DFT results

PtSn4 in Ccce by r²SCAN → first-shell Pt bond distance (max.) 2.814 angstrom